| Compound | Space group | Case | Theory | Remark | Result |
|---|---|---|---|---|---|
| MnNi5Zn6 | Immm | (0 0 1)-oriented surface, 16.9 Å thick film | r²SCAN | - | density of electronic states g(E) within roughly 0.2 eV on either side of the Fermi level 0.402 states/eV per atom; spin polarisation near the Fermi level -12.89 %; maximum local spin moment 3.760 μ_B |
| La2PdGa | P4/mmm | (1 1 0)-oriented surface, 12.9 Å thick film | r²SCAN | - | density of electronic states g(E) within roughly 0.2 eV on either side of the Fermi level 0.727 states/eV per atom |
| β-Nb2C | - | (11-20)-oriented surface, 10.8 Å thick film | HSE | - | density of electronic states g(E) within roughly 0.2 eV on either side of the Fermi level 0.426 states/eV per atom |
| CaAuGa | C2/m | (1 0 0)-oriented surface, 7.7 Å thick film | r²SCAN | - | density of electronic states g(E) within roughly 0.2 eV on either side of the Fermi level 0.603 states/eV per atom |
| Hf3O | P6322 | (11-20) surface, 11.0 Å film | HISS | - | density of electronic states g(E) within roughly 0.2 eV on either side of the Fermi level 0.483 states/eV per atom |
| HgSb2 | I41/amd | (1 1 0)-oriented surface, 6.2 Å thick film | GGA-PBEsol | doubtful | density of electronic states g(E) within roughly 0.2 eV on either side of the Fermi level 0.693 states/eV per atom |
| Hf2RuSi2 | C2/m | - | GGA-PBEsol | - | density of electronic states g(E) within roughly 0.2 eV on either side of the Fermi level 0.436 states/eV per atom; Voigt–Reuss–Hill shear modulus 98.63 GPa; isotropic Young's modulus in the Voigt–Reuss–Hill (VRH) scheme 250.7 GPa; Hill-averaged Poisson ratio 0.271; longitudinal wave velocity of the polycrystalline aggregate 5.457 km s⁻¹; transverse wave speed c_T in a polycrystalline solid 3.060 km s⁻¹ |
| Pd4Au2Cu5 | C2/m | (0 0 1)-oriented surface, 11.6 Å thick film | r2SCAN+SOC | - | density of electronic states g(E) within roughly 0.2 eV on either side of the Fermi level 0.341 states/eV per atom |
| Ta2MnRu | P4/mmm | (110) surface, 8.7 Å film | LDA (VWN) | - | density of electronic states g(E) within roughly 0.2 eV on either side of the Fermi level 0.695 states/eV per atom; maximum local spin moment 0.000 μ_B |
| TiTa2NbMo4 | R-3m | (11-20)-oriented surface, 11.3 Å thick film | r²SCAN | - | density of electronic states g(E) within roughly 0.2 eV on either side of the Fermi level 0.881 states/eV per atom |
| YZn2Ga2 | I4/mmm | (1 0 0)-oriented surface, 12.1 Å thick film | HSE | - | density of electronic states g(E) within roughly 0.2 eV on either side of the Fermi level 0.296 states/eV per atom |
| ScVB4 | - | (11-20) slab, ~8 Å thick, outermost Sc replaced by Ti | MS1 | - | density of electronic states g(E) within roughly 0.2 eV on either side of the Fermi level 0.449 states/eV per atom |
| ZrRuAl | Cmcm | - | HSE | - | density of electronic states g(E) within roughly 0.2 eV on either side of the Fermi level 0.414 states/eV per atom |
| CuAuO2 | P63/mmc | - | GGA-PBEsol | - | density of electronic states g(E) within roughly 0.2 eV on either side of the Fermi level 0.812 states/eV per atom; spin polarisation near the Fermi level 5.78 %; maximum local spin moment 0.457 μ_B |
| In5Al | Cmmm | (1 0 0)-oriented surface, 10.1 Å thick film | HSE | doubtful | density of electronic states g(E) within roughly 0.2 eV on either side of the Fermi level 0.330 states/eV per atom |
| MoCoNi2 | Cmcm | (001) surface, 6.2 Å film | GGA-PBEsol | - | density of electronic states g(E) within roughly 0.2 eV on either side of the Fermi level 0.832 states/eV per atom |
| Sc4Ru3Ga | R-3m | - | WC | - | density of electronic states g(E) within roughly 0.2 eV on either side of the Fermi level 0.490 states/eV per atom |
| TiRuSi | Pnma | (100) surface, 12.1 Å film | LDA | - | density of electronic states g(E) within roughly 0.2 eV on either side of the Fermi level 0.788 states/eV per atom |
| TiNb | P4/mmm | (1 1 0)-oriented surface, 12.1 Å thick film | SOGGA | - | density of electronic states g(E) within roughly 0.2 eV on either side of the Fermi level 1.577 states/eV per atom |
| Sc2PtSn | P4/mmm | (1 1 0)-oriented surface, 9.3 Å thick film | GGA-PBEsol | - | density of electronic states g(E) within roughly 0.2 eV on either side of the Fermi level 0.440 states/eV per atom |
| RbO2 | C2/c | (0 1 0)-oriented surface, 9.0 Å thick film | r2SCAN+D3(BJ) | - | density of electronic states g(E) within roughly 0.2 eV on either side of the Fermi level 1.659 states/eV per atom |
| Ti2PtAgAl2 | P-6m2 | (11-20) surface, 8.8 Å film | r2SCAN+SOC | - | density of electronic states g(E) within roughly 0.2 eV on either side of the Fermi level 0.896 states/eV per atom |
| Fe2Pt2Ni3 | I4/mmm | - | BEEF-vdW | - | density of electronic states g(E) within roughly 0.2 eV on either side of the Fermi level 1.170 states/eV per atom; spin polarisation near the Fermi level -66.66 %; maximum local spin moment 2.740 μ_B |
| Ru4Ir4Co | - | (100) film, about 8 Å thick (on the ordered crystal's own axes) | HSE | - | density of electronic states g(E) within roughly 0.2 eV on either side of the Fermi level 0.667 states/eV per atom; spin polarisation near the Fermi level -13.03 %; maximum local spin moment 2.257 μ_B |
| Ag2Cu5 | I4/mmm | - | OFR2 | - | density of electronic states g(E) within roughly 0.2 eV on either side of the Fermi level 0.296 states/eV per atom |
| Au2Cu8Si | - | (100) slab, thickness t ≈ 13 Å (ordered-cell indices), Pt substitution at the outermost Au sites | GAM | doubtful | density of electronic states g(E) within roughly 0.2 eV on either side of the Fermi level 0.259 states/eV per atom |
| MgIrP | P21/c | (0 1 0)-oriented surface, 10.3 Å thick film | r²SCAN | - | density of electronic states g(E) within roughly 0.2 eV on either side of the Fermi level 0.344 states/eV per atom |
| NbNi2 | P63/mmc | (10-10)-oriented surface, 12.3 Å thick film | r²SCAN | - | density of electronic states g(E) within roughly 0.2 eV on either side of the Fermi level 1.262 states/eV per atom |
| V8Mo3 | C2/m | (1 1 0)-oriented surface, 7.9 Å thick film | rMS-RPBEl | - | density of electronic states g(E) within roughly 0.2 eV on either side of the Fermi level 1.132 states/eV per atom |
| NiAuAgIn2 | P3m1 | (11-20)-oriented surface, 6.6 Å thick film | GGA-PBEsol | - | density of electronic states g(E) within roughly 0.2 eV on either side of the Fermi level 0.621 states/eV per atom |
| Ni3AuSn6 | R-3m | - | r2SCAN+rVV10 | - | density of electronic states g(E) within roughly 0.2 eV on either side of the Fermi level 0.340 states/eV per atom |
| Sc4AsTe3 | I4/mmm | (1 0 0)-oriented surface, 8.5 Å thick film | HSE | doubtful | density of electronic states g(E) within roughly 0.2 eV on either side of the Fermi level 0.484 states/eV per atom |